H2 coadsorbed with EtCp on Mo(110) (EtCp preadsorbed at 2.3 nm⁻²), 1.75 nm² cell
functional: RPBE//rev-vdW-DF2
remark: the same calculation in rev-vdW-DF2 missed its lab check on clean surfaces; an adsorbed state may be short-lived; it may split as it lands; the clean surface's cell may differ in width
adsorption energy difference from the bare surface (positive if weaker): 0.48 eV